Calculated properties

Compound; Case; Functional; Remark; Result
reaction H2O + Si(SiH3)4 → Si(OH)(SiH3)3 + SiH4 in aqueous solution; solutes in molecular (undissociated) form, 1 M in pure water, implicit solvation only; PBE0-D3(BJ)/SMD//B3LYP-D4; checked against only a few measurements; ΔG at 25 °C -25.9 kJ mol⁻¹
amorphous Al2O3 with a surface OH density of 7.2 nm⁻²; O atom (bonded to C and Ti, and to Al of the surface) of intact adsorbed Ti(OMe)4, adsorbed at a surface density of 0.90 × 10¹⁴ per cm²; HSE06 ΔSCF on r2SCAN+rVV10 geometries; "not checked against measurements; one small patch, and a learned potential made the glass; the surface is metastable, as it has a lower form"; core-level O 1s binding-energy shift (relative to O bonded to C and Ti in gaseous Ti(OMe)4) 0.73 eV